According to r2SCAN+rVV10, the (110) surface of rutile HfO2 in P42/mnm (13.8 Å film) has an ionization energy of 7.7 eV. According to DFT (PBEsol), the (010) surface of marcasite-type FeSe2 in Pnnm (11.6 Å film) (remark: doubtful: it includes the strain energy of another functional's geometry) has a surface energy of 1.2 J/m². According to HSE06@PBE, a (110) slab of hieratite (K2SiF6) (film thickness 11.4 Å) has an ionization energy of 10.1 eV. According to DFT (PBEsol), a Sr2ZrTiO6(100) slab in I4/m (film thickness 5.6 Å) has a mean distance to the nearest neighbour of 2.003 Å, a distance between the film's outermost nuclei of 4.776 Å and a shortest distance between two atoms of 1.765 Å. At the DFT (PBEsol) level, As_Sn in SnGe5Si2 in P3m1 (sublattice concentration 1/4) shows a substitution energy of 0.1 eV. According to DFT (PBE), an InAlN2(11-20) slab in R3m (film thickness 10.0 Å) has an ionization energy of 5.2 eV. According to rev-vdW-DF2, a sheet of ZrSnS2Se2 in P2/m (2 layers) has a work function of 6.3 eV. At the PET-OMat-S+D3(BJ) (machine-learned potential) level, a neutral Se vacancy (site 1 of 2) in ε-InSe in P-6m2 (32-atom cell, Se-rich) shows a formation energy of 2.4 eV. According to DFT-LDA, In4PAsSb2 in R3m (remark: doubtful) has a density of states within about 0.4 eV of the Fermi level of 0.068 states/eV per atom. At the DFT (PBEsol) level, a ZrV2N3(10-10) slab in P-3m1 (film thickness 7.8 Å) shows a mean distance to the nearest neighbour of 1.966 Å, a distance between the film's outermost nuclei of 6.672 Å and a shortest distance between two atoms of 1.846 Å. According to DFT (PBEsol), a neutral Si vacancy (site 3 of 8) in SnGe3Si8 in P3m1 (36-atom cell) has a mean outward shift of the defect site's first shell of neighbours of -0.479 Å and a largest shift of a host atom of 1.945 Å. At the DFT (r2SCAN) level, Zr8SiCN6 in C2/m shows a formation energy of -1.5 eV per atom. At the PBE+D3(BJ) level, Zn_Ga (site 4 of 8) in Ga2SeS in P3m1 (with 12.5% zinc) (remark: doubtful) shows a net spin moment of the cell of 0.156 μB and a largest spin moment on one atom of 0.025 μB. At the PET-OMat-S (machine-learned potential) level, an In2GaAl2P5(010) slab in Cm (film thickness 6.0 Å) shows a surface energy of 0.8 J/m². At the DFT (PBEsol) level, a Ti2NbN3(001) slab in I4/mmm (film thickness 12.8 Å) shows a surface energy of 1.6 J/m². At the WC level, a TiRuTe(110) slab in F-43m (film thickness 10.7 Å) shows a theoretical smallest direct gap of 0.257 eV.